DFT results

The (110) surface of Sn2Zr3Se8 (tin zirconium selenide) [C2/m] (film thickness 20.0 Å) was studied in DFT (PBEsol), where its surface energy γ equals 0.38 J m⁻².

The (10-10) surface of ZrRh3Ge2 (zirconium rhodium germanide) [P63/mmc] (film thickness 7.3 Å) was studied in DFT-LDA (remark: doubtful: it includes the strain energy of another functional's geometry), where its surface energy γ equals 2.28 J m⁻².

The (010) surface of Ag2CrGaF8 [Cmmm] (11.4 Å film) was studied in PET-OMat-S (machine-learned potential), where its surface energy γ equals 0.09 J m⁻².

The (11-20) surface of HfMoN2 (hafnium molybdenum nitride) [P-6m2] (film thickness 4.4 Å) was studied in r2SCAN meta-GGA, where its surface energy γ equals 2.51 J m⁻².

Within r2SCAN meta-GGA, the (100) surface of Rh-Pt-Pd compound RhPt8Pd2 [C2/m] (film thickness 13.6 Å) is found to have a surface energy γ of 1.94 J m⁻².

Within HSE06 hybrid DFT, the (100) surface of Sr-Sc-Pt-Zn compound SrScPt2Zn [I-4m2] (film thickness 6.3 Å) (remark: doubtful: it includes the strain energy of another functional's geometry) is found to have a surface energy γ of 1.05 J m⁻².

Within HSE06 hybrid DFT, the (11-20) surface of Be2HgZnTe4 (beryllium mercury zinc telluride) [P3m1] (film thickness 4.2 Å) is found to have a surface energy γ of 0.12 J m⁻².

Within r2SCAN+rVV10, the (010) surface of Mg-La-Co compound MgLa2Co2 [Immm] (film thickness 5.7 Å) is found to have a surface energy γ of 0.98 J m⁻².

Within MACE-MPA-0 (machine-learned potential), the (110) surface of Mg-Fe-Rh compound MgFe4Rh5 [P4/mmm] (film thickness 6.3 Å) is found to have a surface energy γ of 1.73 J m⁻².

The (11-20) surface of Ni6In2SnSb (nickel indium tin antimonide) [P-6m2] (film thickness 8.3 Å) was studied in PET-OMat-S (machine-learned potential), where its surface energy γ equals 1.07 J m⁻².

Within r2SCAN meta-GGA, the (100) surface of ZrPd5Ag2 [I4/mmm] (4.0 Å film) is found to have a surface energy γ of 1.61 J m⁻².

Within DFT (PBEsol), a Zr2N2O(100) slab [C2/m] (film thickness 15.6 Å) is found to have a surface energy γ of 1.63 J m⁻².

an ordered Hf0.5Zr2.5In2(110) slab [P4/mmm] (film thickness 4.4 Å) was studied in r2SCAN meta-GGA, where its surface energy γ equals 1.44 J m⁻².

The (100) surface of BaSn2O3 [Imma] (9.2 Å film) was studied in r2SCAN meta-GGA, where its surface energy γ equals 0.74 J m⁻².

Within DFT (PBEsol), the (110) surface of Au-Cu compound Au5Cu3 [P4/mmm] (film thickness 10.0 Å) is found to have a surface energy γ of 1.37 J m⁻².

The (110) surface of BeTlCl3 (beryllium thallium chloride) [C2/m] (film thickness 13.6 Å) was studied in vdW-DF2 (remark: doubtful: it includes the strain energy of another functional's geometry), where its surface energy γ equals 0.19 J m⁻².